Computed values

Task: estimate the r²SCAN result for an O atom (bonded to 4 In; 3.59 Å from the defect) at an O vacancy (charge 0; the missing O was bonded to 1 In and 2 Zn; nearest metals Zn at 1.9 Å, In at 1.9 Å, Zn at 2.3 Å, Ga at 2.8 Å and Ga at 3.0 Å) in amorphous InGaZnO4 (a-InGaZnO4) (remark: not checked against measurements; a learned potential made the glass; with the core hole its sign may differ).
Answer: initial-state oxygen 1s core-electron binding energy minus its mean value in the film without defects -0.20 eV and initial-state O 1s core-level binding energy shift relative to the same atom in the defect-free structure -0.20 eV